Calculated properties

Sn₄H₈N₂S₂ (C2/c), (001) plane strained biaxially by -2% by r2SCAN -> hole conductivity effective mass (directional harmonic mean) 2.220 m₀
Mo4IrPt2Ni (Amm2) by PBEsol -> density of electronic states g(E) within roughly 0.2 eV on either side of the Fermi level 0.953 states/eV per atom